Computed values

Calculations on Cu3Sn (No. 194) with optB88-vdW yield a mean density of states in a window of roughly ±0.4 eV centred on E_F of 0.253 states/eV per atom. With LDA, we obtain for the (001) surface of CaAs2 (Pnma) (10.4 Å film) (remark: doubtful: it includes the strain energy of another functional's geometry) an E_surf of 0.8 J/m2. Calculations on CuAl2Se3I (Cm) with PET-OMat-S+D3(BJ) (machine-learned potential) (remark: without LO-TO splitting) yield a highest-frequency Γ mode without LO–TO splitting of 387 cm^-1. Calculations on neutral V_Ga in Zr4IrGa (No. 97) (24-atom simulation cell, with respect to the elemental phases) with HSE06 (remark: doubtful: it includes the strain energy of another functional's geometry) yield a ΔE_f of 2.7 eV. With HSEsol, we obtain for the (11-20) surface of VPdS2 (P-6m2) (6.1 Å film) a workfunction of 5.0 eV. Calculations on Sn2Si6C2Ge5P (No. 8) (dopants far apart) with LDA yield a mean density of states in a window of roughly ±0.4 eV centred on E_F of 0.176 states/eV per atom. With PET-OMat-S (machine-learned potential), we obtain for LaAgW2O8 (I-4) a C44 of 10.71 GPa, a Γ-point frequency of the computational cell's topmost phonon branch of 853.7 cm^-1, an isotropic Poisson ratio (VRH) of 0.393, a longitudinal acoustic velocity (polycrystalline average) of 3.591 km s⁻¹, a polycrystalline shear wave velocity of 1.508 km s⁻¹ and an elastic-constant Debye temperature T_D of 207.6 K. With r2SCAN, we obtain for Pb_Ga in Cr2GaC MAX phase (1 of 8 replaced) a lattice parameter a of 2.949 angstrom, a lattice constant c of 12.51 angstrom, an avg. dopant–NN distance (12 neighbors) of 2.867 angstrom and a per-atom volume change ΔV/V_0 of 8.284 %.